First-principles data

Task: estimate the r2SCAN result for Ge substituting for Si in SrAl3Si (I4mm) (1 in 5).
Answer: electronic density of states near the Fermi level (within about 0.4 eV) 0.371 states/eV per atom

Task: estimate the optPBE-vdW result for a Sb_S center (site 1 of 7) in Ta₂Sn₂S₇Se (P3m1, No. 156) (on 1 of 28 sublattice sites).
Answer: substitution energy 2.0 eV

Task: estimate the HSE06+D3(BJ) result for H₂VO₃ (C2/c, No. 15).
Answer: calculated highest occupied to lowest unoccupied eigenvalue gap 3.135 eV and maximum local spin moment 0.808 Bohr magnetons

Q: What does revM11 give for CdNiC2O6 (R-3)?
A: The calculated largest energy gap near the Fermi level is 10.94 eV, the calculated highest occupied to lowest unoccupied eigenvalue gap is 10.94 eV and the maximum local spin moment is 1.770 Bohr magnetons.

Q: What does TASK give for the (010) face of GaAl₄PAs₄ (Imm2, No. 44) (10.0 Å thick layer)?
A: The EA is 4.0 eV.

Q: What does r2SCAN+D4 give for the (001) face of alpha-UB₂C (4.1 Å thick layer)?
A: The WF is 4.5 eV.

Q: What does MACE-MPA-0 (machine-learned potential) give for Sc8SnBi3 (I4mm)?
A: The formation enthalpy is -0.5 eV atom⁻¹.

Q: What does optB86b-vdW give for K₂MgCl₂I₂ (I4/mmm, No. 139)?
A: The calculated largest energy gap near the Fermi level is 3.638 eV and the calculated highest occupied to lowest unoccupied eigenvalue gap is 3.638 eV.

Q: What does HSE06 give for CaNi₃PdGa₆ (Amm2, No. 38)?
A: The electronic density of states near the Fermi level (within about 0.4 eV) is 0.309 states/eV per atom and the formation energy referenced to the P6̄m2 phases of CaPd₄Ga₆ and CaNi₄Ga₆ is -1.242 meV atom⁻¹.

Task: estimate the r2SCAN result for ZrTaC₂ (P3m1, No. 156).
Answer: electronic density of states near the Fermi level (within about 0.4 eV) 0.248 states/eV per atom

Task: estimate the PBEsol result for HfMo2Ga2 (P4/mbm).
Answer: electronic density of states near the Fermi level (within about 0.2 eV) 0.394 states/eV per atom, isotropic shear modulus μ (Hill approximation) 109.1 GPa, Hill-averaged Young's modulus 274.4 GPa, elastic stiffness c11 331.9 GPa, elastic stiffness c12 118.6 GPa and elastic stiffness c13 121.1 GPa

Task: estimate the MS2 result for a Ta_Ti center (site 3 of 5) in Ti₅Pd₂NiSi₈ (Pm, No. 6) (Ta doping level: 20%).
Answer: electronic density of states near the Fermi level (within about 0.4 eV) 0.463 states/eV per atom